First-principles data

Calculations on ScPd on N-terminated diamond(001) with r²SCAN with HSE06 band edges (remark: this method failed its lab check) yield a barrier height ΦBn of 3.72 eV and a barrier height ΦBp of 1.58 eV.
Calculations on TaB2 on CdS(10-10) with r²SCAN with HSE06 band edges (remark: this method failed a lab check: a barrier's change between two contacts on one III–V crystal; this method failed a lab check: a barrier's change between two nitrides or other such compounds on Si or Ge) yield a barrier height ΦBn of -0.17 eV and a barrier height ΦBp of 2.34 eV.